When the reaction [C4H9O3P]H* + HfCl4 → [C4H9O3P]HfCl3* + HCl at a full inhibitor layer of butylphosphonic acid (bound by BuPO3H2 + OH* → PC4H10O3* + H2O; 5.4 per nm²) on amorphous Al2O3 with 7.2 OH per 100 Å² of surface (1.11 nm² cell, gas at 10 Pa) is calculated with transition-state theory on optB88-vdW//r2SCAN+rVV10 (remark: not checked against measurements; from a constrained structure, not a true saddle; one patch of a glass that a learned potential made; the reference layer relaxed to a lower form; the slab has a lower form; the top may be a constrained point on the way into the layer; with estimated vibrations), the Arrhenius activation energy at 250 °C, relative to the adsorbed state is 0.74 eV, the log10 k_fwd (k_fwd in s⁻¹, adsorbed reactant) at 250 °C is 5.4 and the log10 of the reaction probability per surface collision at 250 °C is -6.8.
When Mn on In's site in zinc-blende InP (space group F-43m) (in the growth that favours it most, with chemical potentials relative to the elements of -1.05 eV for Mn and -0.48 eV for In) is calculated with r2SCAN+rVV10 with HSE06 band edges (remark: not checked against measurements), the defect formation energy of the 0 charge state for EF at the valence band edge is 1.41 eV, the defect formation energy of the -1 charge state for EF at the valence band edge is 1.67 eV and the ΔHf (EF = E_VBM + Eg/2) is 0.96 eV.
We ran rev-vdW-DF2 on the dissociation of adsorbed SiCl3CH3 into adsorbed CH3 and SiCl3 on the Si-terminated (112) surface of tetragonal MoSi2 (remark: a lower path, on which other bonds change too, may exist) and found that its length of the breaking C-Si bond in the transition state is 2.31 Å, its abs(ν_imag) at the TS, rigid slab is 485 1/cm, its net Bader charge of the adsorbate at the transition state is -0.37 e and its ZPE correction to the forward barrier is -0.05 eV.
When an arsenic-for-nitrogen substitution (AsN) in monoclinic YAl3N4 (space group Cm, no. 8) (an ordered alloy, on the 2a site with 4 Al neighbours at a mean 2.02 Å) is calculated with r2SCAN with HSE06 band edges (remark: a lower state may be missing; a charge may not be stable; such peaks were too low in GaN), the emission maximum assuming radiative electron capture by a center of charge +1 is 2.27 eV.
When gaseous InH(OMe)2 (name: hydridodimethoxoindium) is calculated with binary-encounter-Bethe (BEB) theory on Hartree-Fock orbitals with an ωB97M-V threshold (remark: not checked against measurements), the ⟨σ_ion v⟩ for Maxwellian electrons at kT_e = 2 eV is 3e-16 m³/s, the ⟨σ_ion v⟩ for Maxwellian electrons at kT_e = 3 eV is 2.4e-15 m³/s, the ⟨σ_ion v⟩ for Maxwellian electrons at kT_e = 5 eV is 1.5e-14 m³/s and the ⟨σ_ion v⟩ for Maxwellian electrons at kT_e = 10 eV is 8.3e-14 m³/s.
When a surface Al atom (bonded to 6 Ni and 2 Al, and to N of the adsorbate; 0.2 Å above the adsorbate-free surface's top heavy atom) beside intact adsorbed HNMe2 on bare NiAl(110) (coverage 1.08 per nm²) is calculated with r2SCAN on r2SCAN+rVV10 geometries, the initial-state Bader charge of Al (no core hole) is 1.73 e and the QTAIM charge of Al in the presence of the core hole, including the hole's charge is 0.32 e.
We ran r2SCAN+rVV10 on BaZrO3 perovskite ((001) film at -2% biaxial strain, space group I4/mcm, pseudocubic axes a ≤ b) (remark: not checked against measurements) and found that its lattice parameter along the a axis is 4.110 Å, its unit-cell dimension b is 4.110 Å, its unit cell parameter c is 4.251 Å, its volume per f.u. is 71.81 Å³ and its mean interoctahedral B–X–B bond angle is 170.9 degrees.
When an isolated Fe⁰–Pd⁰ atom pair (lowest electronic state found) is calculated with scalar-relativistic r2SCAN, the ΔE from the lowest to the next-lowest electronic configuration found at R = 1.4 Å is 0.43 eV, the ΔE from the lowest to the next-lowest electronic configuration found at R = 1.5 Å is 0.92 eV, the ΔE from the lowest to the next-lowest electronic configuration found at R = 1.6 Å is 0.88 eV, the ΔE from the lowest to the next-lowest electronic configuration found at R = 1.8 Å is 0.74 eV and the ΔE from the lowest to the next-lowest electronic configuration found at R = 2 Å is 0.50 eV.
When the oxidative addition CuCl(g) + H2O(g) → CuH(OH)Cl(g) is calculated with ωB97M-V//ωB97X-D3(BJ), the Eckart transmission coefficient κ at 100 °C (highest TS, triplet pathway) is 2.8, the Eckart transmission coefficient κ at 200 °C (highest TS, triplet pathway) is 1.9, the Eckart transmission coefficient κ at 300 °C (highest TS, triplet pathway) is 1.5 and the Eckart transmission coefficient κ at 400 °C (highest TS, triplet pathway) is 1.3.
When Si3Ge (P-4m2) with P on 4.17% of the Si sites (1.5×10²¹ cm⁻³) (ordered alloy, periodic array of neutral dopants, site beside 4 Si, at the undoped r2SCAN lattice, site symmetry -42m, no spin-orbit coupling) is calculated with LAK on r2SCAN geometries (remark: not checked against measurements; another form is close in energy, and other methods may prefer it), the Fermi energy referenced to the CBM (RBA, dopant-free host, same electron density) is 0.499 eV and the rigid-band density of states at the Fermi level of the undoped host at the same electron concentration is 7.3e+21 per eV per cm³.
When one Sb atom on substrate-free monolayer 1H-MoSe2 with a Mo-centred vacancy complex that includes all six Se neighbours, three from each face is calculated with HSE06+rVV10 on r2SCAN+rVV10 geometries (remark: the same calculation in r2SCAN+rVV10 missed its lab check; the empty opening is metastable), the binding energy at the global-minimum site with respect to the free atom, positive if bound is 6.25 eV and the most favourable site energy, adatom on the perfect sheet taken as zero is -5.90 eV.
We ran binary-encounter-Bethe (BEB) theory on Hartree-Fock orbitals with an ωB97M-V threshold on gaseous B(vinyl) (name: vinylboron) (remark: not checked against measurements) and found that its maximum total EI cross section is 7.00 Å² and its electron ionization (EI) cross-section peak energy is 67 eV.
We ran LAK on r2SCAN geometries on an O atom (bonded to 1 In and 3 Zn; to 1 In and 2 Zn without the defect; 3.61 Å from the defect) at interstitial H (charge -1; as a hydroxyl; nearest metals Zn at 2.4 Å, Zn at 2.5 Å, In at 2.6 Å, Zn at 2.7 Å and In at 2.9 Å) in amorphous oxide of In and Zn in the atomic ratio 1:5 (remark: such values missed their lab check; a learned potential made the glass; it may ionize in a larger cell; metals trap two of the electrons, and in HSE06 such forms are almost never as stable as charge +1) and found that its ¹⁷O quadrupolar coupling constant C_Q is 3.96 MHz.
When silicon-on-tungsten-site plus tungsten monovacancy pair in tetragonal W5Si3 (space group I4/mcm, no. 140) is calculated with DFT (PBEsol) (remark: the same calculation in r2SCAN missed its lab check on diffusion in compounds; a lower path may exist), the basal-plane migration energy is 3.84 eV, the basal-plane diffusion activation energy Q, E_f + Em, stoichiometric composition at 300 °C is 6.38 eV, the Em (⊥ c) from the lowest metastable minimum on the path is 3.67 eV, the c-axis migration barrier is 2.95 eV, the defect formation energy plus migration barrier along the c axis, stoichiometric crystal at 300 °C is 5.49 eV and the c-direction migration barrier Em (reference: lowest metastable intermediate on the path) is 2.77 eV.
We ran HSE06 on r2SCAN geometries on an In atom (neighbours O at 2.10, 2.12, 2.17, 2.21 and 2.41 Å; nearest metal In at 3.18 Å; 2.02 Å from the defect) at an O vacancy (charge +1; the missing O was bonded to 2 In and 1 Zn; nearest metals Zn at 1.9 Å, In at 2.0 Å, In at 2.0 Å, Ga at 3.3 Å and Zn at 3.6 Å) in a-InGaZnO4 (cooling rate 3 K/ps) (remark: not checked against measurements; a learned potential made the glass; this method's Ga and In couplings were 30 to 70% too small in two measured radicals; the isotropic part lacks core polarization; this form is never the stable one in HSE06) and found that its ¹¹⁵In isotropic hyperfine coupling constant is 1355 MHz, its principal value of A(¹¹⁵In) with the smallest magnitude is 1318 MHz, its principal hyperfine parameter Aii of ¹¹⁵In (second largest in magnitude) is 1319 MHz and its principal value of A(¹¹⁵In) with the largest magnitude is 1428 MHz.
We ran B3LYP-D4/C-PCM on the intermediate in the aqueous cleavage of the Sn-O bond of Sn(OH)3-OIn(OH)2(H2O) (a cluster model of an oxide of In, Ga, Zn or Sn, such as IGZO or ITO) by oxalic acid (3 further explicit waters, etchant at 1 mol/L, a path on which the metal first binds the new group; at this point: with the bond whole and a new group other than water on the metal) and found that its Sn-O bond distance (bond to the leaving group) is 2.123 Å.
We ran HSE06 hybrid DFT on Co on Ti's site in anatase TiO2 (space group I41/amd) (in its lowest form at each charge) (remark: the supercell may bias an open shell's anisotropy; not checked against measurements) and found that its ε(-1/-2) − E_VBM at ΔV/V = -1.5% (hydrostatic) is 2.443 eV, its (-1/-2) charge transition level above the VBM at -2% biaxial strain in the (001) plane is 2.611 eV and its ε(-1/-2) − E_VBM for the lowest-energy orientation under [100] uniaxial stress at -1% strain is 2.443 eV.
When the aqueous cleavage of the Si-O bond of Si(OH)2F-OSiH3 (a cluster model of SiO2) by water (helped by acetic acid) (3 further explicit waters, etchant at 1 mol/L, associative path) is calculated with r2SCAN-D4/SMD//B3LYP-D4 (remark: this method missed its lab check), the free energy of the pre-reaction complex with respect to the isolated reactants at 25 °C is 3.1 kJ mol⁻¹, the Gibbs free energy of the first transition state (Si-O bond formation) relative to the separated reactants at 25 °C is 35.6 kJ mol⁻¹, the relative Gibbs energy of intermediate 1 (adduct, 25 °C, separated reactants = 0) is 27.4 kJ mol⁻¹, the free energy of the second transition state (2 hydrogen transfers) with respect to the isolated reactants at 25 °C is 35.5 kJ mol⁻¹, the Gibbs free energy of the second intermediate (adduct) relative to the separated reactants at 25 °C is 38.9 kJ mol⁻¹ and the relative free energy ΔG of the adduct INT3 at 25 °C with the separated reactants as reference is 45.2 kJ mol⁻¹.
We ran RPBE on rescaled r2SCAN geometries on a self-supporting film (orientation (111), thickness 3.08 nm) of cubic Rh (space group Fm-3m, no. 225) (14 atomic layers, 300 K, current along [10-1]) (remark: not checked against measurements; functionals differ widely on its moments) and found that its conductance per unit width in the ballistic limit is 71.8 G₀/nm, its area-specific ballistic conductance G_bal/A is 1.78 ×10¹⁵ S/m², its ratio of ballistic conductance per cross-sectional area to that of the bulk is 0.790 and its CRTA conductivity divided by the bulk value at identical τ is 0.650.
When gaseous CFBrI (name: bromofluoroiodomethyl radical) is calculated with r2SCAN-D4//ωB97X-D3(BJ) (remark: not checked against measurements), the vertical IP is 8.46 eV, the vertical EA is 0.86 eV, the electron affinity (adiabatic) is 2.39 eV and the vertical photodetachment energy of the anion is 3.23 eV.
When interstitial silicon (Si_i) in zincblende BP (charge +2, no free-carrier scattering, 1e20 defects/cm³, 300 K, relaxation-time approximation) is calculated with HSE06 (partly with r2SCAN force constants) + T-matrix and Boltzmann transport (remark: the same calculation in r2SCAN missed its lab check on dopants that give free carriers; from a small supercell, whose images affect the defect strongly; the force constants are rough), the 50% accumulation frequency of the lattice thermal conductivity is 3.2 THz and the cutoff phonon mean free path for 50% accumulation of κ_lat is 1100 nm.
We ran rev-vdW-DF2 on r2SCAN+rVV10 geometries on the reaction Si-C + HF → Si-F + H-C of one molecule with one Si-C bond in amorphous Si40C44H60 (SiC:H, [H] = 42 at.%) (mean over 3 typical bonds) (remark: barely checked against measurements; the glass is a bond-switching model; probably about 0.2 eV too low, to judge by coupled cluster on molecules; at some sites a higher saddle may lie on the way) and found that its reaction barrier measured from the free molecule and the empty glass is 1.89 eV and its energy barrier relative to the most stable pre-reaction complex at the bond is 1.80 eV.
When the reaction Ru(PF3)5(g) + 5 (CH3)2NNH2(g) → Ru(s) + 10 HCN(g) + 5 PH3(g) + 15 HF(g) is calculated with ωB97M-V with measured sublimation enthalpies (remark: this method missed its lab check), the enthalpy of reaction at 298 K is 20.62 eV.
When a sulfur-for-oxygen substitution (SO) in tetragonal BaTiO3 (on the 1b site with 2 Ti neighbours at a mean 2.05 Å) is calculated with r2SCAN meta-GGA (remark: the perfect host is probably unstable at 0 K), the Bader charge of the S atom in charge state +3 is 0.30 e, the Bader charge of the S atom in charge state +2 is -0.17 e and the Bader charge of the S atom in charge state 0 is -1.15 e.